- α-cristobalite SiO2(101) with 4.9 single silanols per nm², surface O atom (bonded to Si, and to Hf of the adsorbate; 0.4 Å below the adsorbate-free surface's top heavy atom) beside the adsorbed product of the step Hf-O-H* + HfCl4 → Hf-O-HfCl3* + HCl (earlier: HfCl4 binds at O-H and loses Cl as HCl, then H2O replaces the grafted group's Cl with OH, releasing HCl (three times)), coverage 0.61 per nm²: r2SCAN ΔSCF on r2SCAN+rVV10 geometries (remark: its lab check passed, but had no case like this; the product may have lower forms) EB(O 1s) (adsorbate-free surface E_vac = 0, calibrated to one experimental line) 537.36 eV, ΔBE(O 1s) vs. the substrate peak -0.61 eV, ΔBE_initial(O 1s) vs. substrate peak 0.00 eV, relaxation contribution to the O 1s chemical shift with respect to the substrate peak -0.61 eV